Calculated properties

C4H5BrClN3 (P-1) | HISS | calculated energy band gap 3.92 eV